Calculated properties

Crystal & Case & Method & Remark & Bader charge of the reacting W atom at the transition state [e] & Bader charge of the reacting O atom at the transition state [e] & Bader charge of the reacting Hf atom at the transition state [e] & Bader charge of the reacting N atom at the transition state [e] \\
\hline
clean W(110) & reaction [C2H5O]* + Hf(NMe2)4 → NMe2* + [C2H5O]Hf(NMe2)3 (Hf(NMe2)4 = tetrakis(dimethylamido)hafnium) at a full inhibitor layer of ethanol (bound by EtOH → C2H5O* + ½ H2; 6.7 per nm²), 1.48 nm² cell & r2SCAN+rVV10 & an inhibitor lifts off the surface, over an unknown barrier; an unconfirmed saddle & 0.27 & -1.23 & 2.45 & -1.18 \\